ruthenium oxide Ru<sub>2</sub>O<sub>5</sub> [No. 12] by DFT-LDA (remark: doubtful: it includes the strain energy of another functional's geometry) → formation energy -1.16 eV/atom
ordered Cs<sub>0.5</sub>Li<sub>0.5</sub>Cl [No. 129] by DFT (PBEsol) → formation energy -1.97 eV/atom